DFT results

Formula; Space group; Theory; Wavenumber of the lowest-lying optical phonon at the Brillouin zone centre (negative if imaginary) [cm^-1]
monoclinic In3SbS6; P2_1/m; MACE-MPA-0 (machine-learned potential); 15.66